* monoclinic Ra2NdFeO5 (space group P2_1/c): r2SCAN+U (remark: 4f levels left out) calculated Eg^dir 3.16 eV
* trigonal ScTa4C3F (space group P-3m1): r2SCAN+rVV10 volumetric mass density 11.85 g/cm^3, energy relative to competing phases -15 meV atom⁻¹, atomization energy per atom 8.15 eV/atom, electronic density of states at the Fermi level N(EF) 0.19 per eV per atom
* Cs2SrI2Cl2 (space group I4/mmm): DD-r2SCANH with spin-orbit coupling minimum direct energy gap less the fundamental gap with the dielectric-dependent hybrid DD-r²SCANH 0.00 eV
* monoclinic ordered Ga0.5Al0.5Te (space group Cm), gap: HSE06, wavelength: 589, thickness: 500: r2SCAN+rVV10 with independent particles and HSE06's gap, at long wavelengths zero-frequency IPA refractive index n(0) 2.84, zero-frequency birefringence at the independent-particle level 0.093
* monoclinic Na2Nb3B12 (space group C2/m): DFT (PBE) total magnetic moment per atom 0.00 μ_B/atom
* monoclinic K3CoS3 (space group C2/m): DFT (PBE) maximum magnetic moment on an individual atom 2.39 μB, magnetization 0.00 T, energetic preference for ferromagnetism over the lowest-lying alternative ordering -35 meV per magnetic atom
* orthorhombic MgSnP2 (space group Pna2_1): an optimally tuned hybrid with spin-orbit coupling calculated band gap Eg 2.30 eV
* tetragonal MnAl2Te4 (space group I-42m): r2SCAN+rVV10 total magnetic moment per atom 0.00 μ_B/atom
* orthorhombic ordered W0.5Mo0.5Te2 (space group Pmma), compare: mixture: PBE against the same mixture ΔE_PBE vs. competing-phase mixture 13 meV atom⁻¹
* V3Re5B4 (space group Pm): r2SCAN meta-GGA average volume per atom 11.1 Å^3/atom
* tetragonal barium gadolinium tantalum oxide: DFT (PBE) volumetric mass density 7.53 g/cm^3, energy relative to competing phases -41 meV atom⁻¹, atomization energy per atom 6.57 eV/atom
* rhombohedral CsBiS2 (space group R-3m): DFT (PBE) volumetric mass density 5.39 g/cm^3, energy relative to competing phases -16 meV atom⁻¹, atomization energy per atom 3.11 eV/atom
* cubic Mn6OsGe (space group Fm-3m): r2SCAN meta-GGA (remark: the magnetic order is undecided) total magnetic moment per atom 0.77 μ_B/atom
* tetragonal Cs2CrF5 (space group P4/mmm): HSE06 hybrid DFT redshift of the HSE06 gap Eg upon FM alignment of the moments 0.64 eV, HSE06 electronic gap with all magnetic moments aligned parallel 4.35 eV
* monoclinic MgAs2O4 (space group P2_1): DFT (PBE) total magnetic moment per atom 0.00 μ_B/atom
* FeCrO3 (space group R3c): r2SCAN meta-GGA volumetric mass density 5.29 g/cm^3, energy relative to competing phases 11 meV atom⁻¹, atomization energy per atom 5.39 eV/atom; vs expt.: FeCrO3 (R-3c): density = 5 g/cm³
* ferruccite (sodium borofluoride) (space group Cmcm): DFT (PBE) shear modulus G 10.9 GPa, modulus of elasticity 28 GPa
* hexagonal BaCaTc2O6 (space group P-62c): r2SCAN meta-GGA volumetric mass density 5.94 g/cm^3, energy relative to competing phases 112 meV atom⁻¹, atomization energy per atom 5.68 eV/atom
* hexagonal Ba3Y2UO9 (space group P6_3/mmc): HSE06 hybrid DFT electronic band gap at the HSE06 level 3.55 eV
* orthorhombic Be2PCl (space group Pna2_1): r2SCAN+rVV10 total magnetic moment per atom 0.00 μ_B/atom
* tetragonal K2LiAlP2 (space group P-4m2): HSEsol average volume per atom 21.7 Å^3/atom
* hexagonal TaWB4 (space group P6_3mc): r2SCAN meta-GGA formation energy per atom -0.52 eV/atom
* hexagonal NaLa2(CO3)3F (space group P-6m2): DD-r2SCANH with spin-orbit coupling minimum direct energy gap less the fundamental gap with the dielectric-dependent hybrid DD-r²SCANH 0.00 eV
* rhombohedral MnTcO3 (space group R-3): r2SCANh formation energy per atom -1.88 eV/atom
* trigonal TaBi (space group P-3m1): DFT (PBE) formation energy per atom 0.16 eV/atom
* ScVO3 (space group Pnma): r2SCAN+rVV10 calculated Eg^dir 0.13 eV
* cubic TmPd2Sb (space group Fm-3m): r2SCAN meta-GGA (remark: 4f moments left out) total magnetic moment per atom 0.00 μ_B/atom
* brannerite-type MgV2O6 (space group C2/m): r2SCAN+rVV10 shear modulus G 52 GPa, modulus of elasticity 133 GPa
* trigonal K3Lu5O9 (space group P-31m): HSE06 hybrid DFT average volume per atom 15.3 Å^3/atom
* rhombohedral TlBO3 (space group R-3c): r2SCAN meta-GGA total magnetic moment per atom 0.00 μ_B/atom
* orthorhombic LaMgAl (space group Imma), (001) face: r2SCAN meta-GGA surface energy 1.01 J m-2
* orthorhombic BeMnO2 (space group Pna2_1): r2SCAN+U total magnetic moment per atom 0.00 μ_B/atom